Calculated properties

compound & space group & case & theory & remark & result \\
\hline
one S atom on free-standing monolayer 1H-WS2 with two S vacancies, one in each face and as close as they can be & - & - & RPBE-D3(0) on r2SCAN+rVV10 geometries & barely checked against measurements & binding energy (at its deepest site, against the free atom, positive if bound) 5.56 eV; energy relative to an adatom on the pristine sheet (at its deepest site) -3.70 eV \\
reaction Si2Cl6* → 2 SiCl3* on Ni-terminated δ-Ni2Si(100) (axes b < a < c) precovered with 1.9 PF3 per nm² & - & 1.05 nm² cell & r2SCAN+rVV10//rev-vdW-DF2 & the same calculation in rev-vdW-DF2 missed its lab check on clean surfaces' barriers; close to its periodic image, so may depend on the cell's size; any barrier to entering the layer is left out; only an estimate, as no saddle converged & energy of the transition state relative to the gas-phase reactant -0.80 eV \\
gallium zinc oxide (amorphous, 2 Ga per 1 Zn) & - & Ga atom (bonded to 5 O; 3.98 Å from the defect) at an O vacancy (charge +2; the missing O was bonded to 3 Ga; nearest metals Ga at 2.5 Å, Ga at 3.3 Å, Zn at 3.3 Å, Zn at 3.4 Å and Ga at 3.5 Å) & r²SCAN & not checked against measurements; a learned potential made the glass; includes a lasting rearrangement of the glass; without the cell's charged background, about 0.2 eV higher per unit of positive charge; with the core hole its sign may differ & initial-state Ga 1s binding-energy shift (relative to its element's mean in the defect-free film) -0.61 eV; initial-state Ga 1s binding-energy shift (relative to the same atom without the defect) -0.12 eV \\
GaN & - & Li$_\text{Ga}$-H$_\text{i}$ associate, in its lowest form at each charge & HSE & not checked against measurements & change in formation energy at a hydrostatic volume change of -1.5% (charge 0) 88 meV; change in formation energy at a hydrostatic volume change of +1.5% (charge 0) -96 meV; change in formation energy at -2% biaxial strain in the (001) plane (charge 0) 131 meV; change in formation energy at +2% biaxial strain in the (001) plane (charge 0) -201 meV; change in formation energy at -1% strain under uniaxial stress along [100] in the most favourable orientation (charge 0) 10 meV; change in formation energy at +1% strain under uniaxial stress along [100] in the most favourable orientation (charge 0) -53 meV \\
aqueous scission of the aluminum–nitrogen bond in Al(OH)$_2$(H$_2$O)-NHAl(OH)$_2$(H$_2$O) (a molecular model for AlN) by HF in the presence of H$_3$O⁺ & - & 3 further explicit waters, etchant at 1 mol/L, its parts already together, a path on which the metal first binds the new group & LC-ωPBE-D3(BJ)/SMD//B3LYP-D4 & this method missed its lab check; includes the metal's uptake of water; the metal may hold too few waters; forms with a further bridge, which can be much lower, were left out & Gibbs energy of the first transition state relative to the separated reactants (Al-F forms, 25 °C) -44.0 kJ/mol; Gibbs energy of the product complex relative to the separated reactants (25 °C) -140.5 kJ/mol \\
bare Co(0001) & - & ordered monolayer of the thiol C11H25NS (R-SH → RS* + ½ H2, R = 11-aminoundecyl), 4.76 molecules per nm², 1 per cell & r2SCAN+rVV10 on rev-vdW-DF2 geometries & this kind of calculation missed its lab check; such changes were mostly too negative & change in work function on coating -1.91 eV \\
a-In–Ga–Zn–O with cation ratio In:Ga:Zn = 3:1:1 & - & O atom (bonded to 4 In; 3.99 Å from the defect) at an O vacancy holding two H (charge +2; as one H on metal and a hydroxyl; the missing O was bonded to 2 In and 1 Ga; nearest metals Ga at 1.7 Å, In at 2.3 Å, In at 2.9 Å, In at 3.3 Å and Zn at 3.4 Å) & r²SCAN & not checked against measurements; a learned potential made the glass; includes a lasting rearrangement of the glass; without the cell's charged background, about 0.2 eV higher per unit of positive charge; with the core hole its sign may differ & initial-state O 1s binding-energy shift (relative to its element's mean in the defect-free film) 0.56 eV; initial-state O 1s binding-energy shift (relative to the same atom without the defect) 0.15 eV \\
β-Ga$_2$O$_3$ & No. 12 & Be$_\text{Ga}$-V$_\text{O}$ associate, on the Ga site with 6 O neighbours at a mean 2.00 Å and the O site with 3 Ga neighbours at a mean 1.87 Å, net spin 1 μB at charge 0 and 0 μB at charge -1, in a metastable form at charge 0 & r²SCAN & one charge is never the lowest (negative U); the host also self-traps holes; such energies were too low in their lab check & vertical emission energy if radiative (hole capture at charge -1) 0.42 eV; vertical photoionization energy (hole release from charge 0) 2.78 eV \\
single Bi adatom at an A step (with a square microfacet) of Ru(0001) & - & - & transition-state theory on r2SCAN+rVV10 with PBEsol's prefactor & this method missed its lab check on barriers; the slab's magnetism may be an artefact & rate per path of hopping on the terrace (25 °C) 3.9e+09 s⁻¹; rate per path of hopping on the terrace (100 °C) 1.2e+10 s⁻¹; rate per path of hopping on the terrace (250 °C) 4.6e+10 s⁻¹ \\
aqueous [MoO2(C2HO4)(C2H2O4)(C2O4)]⁻ & - & distorted octahedral, singlet, ligand bound by 4 carboxyl O, protonated at carboxyl O ×3; ligand, in any protonation state: oxalate & ωB97M-V/SMD//B3LYP-D4 with no outer waters & - & intrinsic atomic orbital charge on Mo 1.89 e; intrinsic atomic orbital charge on the C2HO4 ligand -0.58 e; intrinsic atomic orbital charge on the C2H2O4 ligand 0.02 e; intrinsic atomic orbital charge on the C2O4 ligand -1.25 e; mean intrinsic atomic orbital charge per oxo ligand -0.54 e; intrinsic atomic orbital charge on the most positive H 0.445 e \\
clean Rh(111) & - & loss peak (mostly the O-C stretch of CH3 bonded to O) in the infrared difference spectrum (after less before, reacting groups only, field normal to the surface, 20 cm-1 line width) of the step OMe* + H* → MeOH (earlier: MeOH dissociates at a bond to H), 1.0 nm² cell & r2SCAN+rVV10 & not checked against measurements; the product may have lower forms & infrared intensity lost (per cell, as that of one line of the same height) 58 km/mol \\
gas-phase dissociative electron attachment e⁻ + NiH(dmamp) → NiH⁻ + dmamp & - & dmamp: 1-dimethylamino-2-methyl-2-propoxo & r2SCAN-D4//ωB97X-D3(BJ) & not checked against measurements; a ground state's spin is unsure & thermochemical threshold energy at 0 K 3.13 eV \\
isolated Al adatom at the B-type step (triangular microfacet) on Pt(111) & - & - & transition-state theory on r2SCAN+rVV10 with PBEsol's prefactor & this method missed its lab check on barriers; the slab's magnetism may be an artefact & rate per path of descending the step by a hop (25 °C) 370000 s⁻¹; rate per path of descending the step by a hop (100 °C) 9.7e+06 s⁻¹; rate per path of descending the step by a hop (250 °C) 4e+08 s⁻¹; rate per path of descending the step by a hop (400 °C) 3.2e+09 s⁻¹ \\
polar orthorhombic HfO$_2$ with Ce substituting for 12.5% of the cations & - & (111) film at +2% biaxial strain, one quasi-random Hf28Ce4O64 cell, uniform polarization reversal with the polar and spacer layers swapping roles & GGA-PBEsol & the same calculation in r2SCAN+rVV10 missed its lab check; another path to the same state is lower; real films switch at far lower fields & intrinsic coercive field from the path's steepest slope (forward) 12.5 MV/cm; intrinsic coercive field from the path's steepest slope (backward) 12.5 MV/cm \\
perovskite phase of NaTaO$_3$ & - & (110) film at -2% biaxial strain, space group Pnma, pseudocubic axes a ≤ b & LDA & the same calculation in r2SCAN+rVV10 missed its lab check; r2SCAN+rVV10 missed a lab check of how strain shifts anatase's soft mode; the soft mode is very sensitive to the pseudopotentials & soft-mode frequency along a 101 cm-1; soft-mode frequency along b 101 cm-1; soft-mode frequency along c 155 cm-1; soft-mode share of the ionic permittivity along a 0.55; soft-mode share of the ionic permittivity along b 0.55; soft-mode share of the ionic permittivity along c 0.81 \\
the aqueous cleavage of the Al-O bond of Al(OH)2(H2O)-OSi(OH)3 (a cluster model of a silicate of Al) by acetic acid & - & 3 further explicit waters, etchant at 1 mol/L, an alternative to the lowest path found, a path on which the metal first binds the new group & LC-ωPBE-D3(BJ)/SMD//B3LYP-D4 & this method missed its lab check; the metal has fewer neighbors than in many solids, so may react far more easily than its film; the metal may hold too few waters; ωB97M-V's barriers on metals are below measured ones; forms with a further bridge, which can be much lower, were left out & Gibbs energy barrier at 25 °C (largest rise from the reactants or any minimum reached first) 45.9 kJ/mol \\
indium gallium oxide (amorphous, 2 In per 1 Ga) & - & In atom (bonded to 5 O; 3.95 Å from the defect) at interstitial H (charge -1; as a hydroxyl; nearest metals Ga at 2.3 Å, Ga at 2.4 Å, In at 2.6 Å, In at 2.8 Å and Ga at 3.0 Å) & r²SCAN & not checked against measurements; a learned potential made the glass; it may ionize in a larger cell; metals trap two of the electrons, and in HSE06 such forms are almost never as stable as charge +1; includes a lasting rearrangement of the glass; without the cell's charged background, about 0.2 eV higher per unit of positive charge; with the core hole its sign may differ & initial-state In 1s binding-energy shift (relative to its element's mean in the defect-free film) 0.03 eV; initial-state In 1s binding-energy shift (relative to the same atom without the defect) 0.01 eV \\
NbSi$_2$ & No. 180 & vacancy-mediated migration of Cr, on Nb's site, paired with a vacancy of Nb & optB86b-vdW on r2SCAN geometries & not checked against measurements & solute-vacancy binding energy (positive if they attract) 0.27 eV \\
clean Pd(111) & - & ordered monolayer of the thiol C12H26S (R-SH → RS* + ½ H2, R = dodecyl), 3.81 molecules per nm², 1 per cell & optB88-vdW on rev-vdW-DF2 geometries & this kind of calculation missed its lab check; r2SCAN+rVV10's magnetism here may be an artefact; such changes were mostly too negative; noisy by about 0.05 eV & change in work function on coating -1.57 eV \\
h-BN & - & Al$_\text{B}$-N$_\text{B}$ associate, at the measured lattice, charge -1, spin 1/2, about C1 symmetry, nucleus: N with 3 B at 1.44 to 1.50 Å, 1.5 Å from the atom with the most spin & r2SCAN on HSE06 geometries & this charge is never the stable one; a lower, rearranged state exists & quadrupole coupling eQVzz/h of ¹⁴N 0.81 MHz; net spin on the atom (in its Voronoi cell) 0.081 electrons \\
CHNH on the (101) face of Al/Cu-terminated θ-CuAl$_2$ & - & - & RPBE//rev-vdW-DF2 & the same calculation in rev-vdW-DF2 missed its lab check & formation energy (against CH4(g), NH3(g) and H2(g)) 2.07 eV \\
reaction AlH(acac)* → Al(acac)* + H* on Al-terminated NiAl(100) & - & acac: acetylacetonate & harmonic transition-state theory on rev-vdW-DF2 & this method missed its lab check on barriers & log10 of the forward rate constant in s⁻¹ (200 °C) 7.8; log10 of the forward rate constant in s⁻¹ (300 °C) 8.8; log10 of the forward rate constant in s⁻¹ (400 °C) 9.6; log10 of the backward rate constant in s⁻¹ (300 °C, per site at unit coverages) 10.4 \\
a-SiO$_2$ surface at a coverage of 4.1 OH/nm² & - & loss peak (mostly the bend of CH bonded to two C and Ru) in the infrared difference spectrum (after less before, reacting groups only, field normal to the surface, 20 cm-1 line width) of the step O-H* + O-Ru(C5H5)* → (O)2Ru* + CpH (earlier: RuCp2 binds at O-H and loses Cp as CpH), 1.5 nm² cell & r2SCAN+rVV10 & not checked against measurements; one small patch, and a learned potential made the glass; the product may have lower forms & infrared intensity lost (per cell, as that of one line of the same height) 1.1 km/mol \\
bixbyite In2O3 & Ia-3 & Al on In's site next to Zn on In's site, charge 0, spin 1/2, on the In site with 6 O at a mean 2.18 Å and the In site with 6 O at a mean 2.19 Å, about C1 symmetry, nucleus: In with 6 O at 2.13 to 2.27 Å, 4.89 Å from the atom with the most spin & DD-PBE0 on HSE06 geometries & a lower, rearranged state exists & net spin on the atom (in its Voronoi cell) 0.000 electrons \\
indium zinc oxide (amorphous, 1 In per 5 Zn) & - & O atom (of a hydroxyl; neighbours Zn at 2.01 Å (which has 4 O), Zn at 2.10 Å (5 O), Zn at 2.11 Å (4 O); H at 0.974 Å; 0.97 Å from the defect) at interstitial H (charge -1; as a hydroxyl; nearest metals Zn at 2.4 Å, Zn at 2.4 Å, Zn at 2.6 Å, Zn at 2.8 Å and In at 2.9 Å) & HSE06 ΔSCF on r2SCAN geometries & a learned potential made the glass; it may ionize in a larger cell; metals trap two of the electrons, and in HSE06 such forms are almost never as stable as charge +1; without the cell's charged background, about 0.2 eV higher per unit of positive charge & core-level O 1s binding-energy shift (relative to its element's mean in the defect-free film) 1.78 eV \\
Ti substituting for Zr in amorphous Cu$_{50}$Zr$_{50}$ & - & mean over sites & r²SCAN & not checked against measurements; a learned potential made the glass; only 1 site gave a value; sites were chosen for an easy hop of the host's atom & binding energy to a neighbouring Zr vacancy (positive if they attract) -0.19 eV \\
OH/H-terminated GaAs(110) (one OH on each surface Ga, one H on each surface As) & - & band of the antisymmetric C-H stretch of CH3 bonded to Si (6 modes per cell) at the reacting site after the step O-H* + SiMe3(NMe2) → O-SiMe3* + HNMe2, 1.4 nm² cell & GGA-PBEsol & not checked against measurements; the product may have lower forms & infrared intensity (per cell, field normal to the surface) 17 km/mol \\
gas-phase dissociative electron attachment e⁻ + SbMe2(NHtBu) → SbMe(NHtBu) + CH3⁻ & - & - & PBE0-D3(BJ)//ωB97X-D3(BJ) & not checked against measurements & thermochemical threshold energy at 0 K 2.45 eV \\
monoclinic ZrO2 & P21/c & Ru on Zr's site, charge +2, spin 1, about C1 symmetry, nucleus: O with 1 Ru at 1.90 Å and 2 Zr at 2.21 to 2.22 Å, 1.9 Å from the atom with the most spin & DD-PBE0 on HSE06 geometries & the ground state is unsure & isotropic ¹⁷O hyperfine coupling a -7.53 MHz; axial ¹⁷O hyperfine coupling b (A∥ = a + 2b) -13.8 MHz; quadrupole coupling eQVzz/h of ¹⁷O -6.51 MHz; net spin on the atom (in its Voronoi cell) 0.220 electrons \\
NH$_2$/H-terminated Si(100)-(2×1) (one of each per dimer, all NH$_2$ on the same side of the dimer row) & - & band of the C-H stretch of CH2 bonded to C and N (the higher in wavenumber of 2 such; 3 modes per cell) at the reacting site after the step N-H* + Hf(NEtMe)4 → N-Hf(NEtMe)3* + HNEtMe, 1.2 nm² cell & GGA-PBEsol & not checked against measurements; the product may have lower forms & infrared intensity (per cell, field normal to the surface) 5.9 km/mol \\
W(110) with 0.9 F/nm² on the terrace & - & etch step *WO2F + *F → WO2F2(g) (the W is an adatom, and takes F from the terrace), 1.13 nm² cell & r2SCAN+rVV10 & the saddle may be that of another motion & W-F distance at the transition state (a bond that the reaction forms) 3.34 Å; lower bound on the transition state's imaginary frequency 119 cm-1 \\
gaseous Hf(NMe2)4 & - & name: tetrakis(dimethylamido)hafnium (TDMAH) & G0W0@ωB97X-D3(BJ)//ωB97X-D3(BJ) & not checked against measurements & binding energy of occupied level 1 (counted from the highest, with levels of like energy grouped) 7.8 eV; binding energy of occupied level 2 (counted from the highest, with levels of like energy grouped) 8.2 eV; binding energy of occupied level 3 (counted from the highest, with levels of like energy grouped) 8.4 eV; binding energy of occupied level 4 (counted from the highest, with levels of like energy grouped) 10.9 eV; binding energy of occupied level 5 (counted from the highest, with levels of like energy grouped) 11.2 eV; binding energy of occupied level 6 (counted from the highest, with levels of like energy grouped) 12.8 eV \\